Simulation summary

rev-vdW-DF2 predicts that Ru(10$\bar{1}$5) with adsorbed cyclo-C(CHC)CH(O)CCHCHCH has a shortest bond from adsorbate C to surface Ru of 1.98 Å, a shortest bond from adsorbate O to surface Ru of 2.01 Å, a longest C-C bond length within the adsorbate of 1.53 Å and a C-O bond length within the adsorbate of 1.42 Å.